DFT results

RbTlTe (R3m, no. 160) was studied in PBEsol (remark: without LO-TO splitting), where its highest optical phonon frequency at Γ equals 100 cm^-1.